formula	space group	system	theory	remark	electronic density of states near the Fermi level (within about 0.4 eV) [states/eV per atom]
CuAl3	P-3m1, trigonal	In at the Al position (site 5 of 7), 8.33% In substitution	DFT-r2SCAN	-	0.336
B2 IrAl	Pm-3m, cubic	-	DFT-PBEsol	doubtful	0.368
MgAg2TeSe4	Imma, orthorhombic	In at the Mg position, 1-in-4 replacement	DFT-HSE06	-	0.115
CaRhAl11	P-1, triclinic	-	DFT-HSE06	-	0.310
VNi2Ga	Fm-3m	W substituting for V, 1 in 8	DFT-PBEsol	-	1.000
BaSrRhGe	R3m, rhombohedral	Ca at the Sr position, 1-in-7 replacement	DFT-r2SCAN	-	0.887
hcp copper	-	-	DFT-PBEsol	-	0.332
ZrNiCu4	F-43m, cubic	neutral Ni-on-Cu antisite, 24-atom host supercell	r²SCAN+rVV10	-	0.494
Zn2AlTe4	P-42m	Cd substituting for Al, 1 in 4	SCAN+rVV10	-	0.585
Rh2Al5	P6_3/mmc, hexagonal	Mg at the Rh position (12-fold site), 1-in-8 replacement	DFT-HSE06	-	0.207
InGa3N2Sb2	C2	Sn substituting for Sb, 12.5% Sn	DFT (LDA)	-	0.191
hexagonal zirconium monophosphide	P6_3/mmc, hexagonal	Nb at the Zr position, 1-in-16 replacement	DFT (LDA)	-	0.319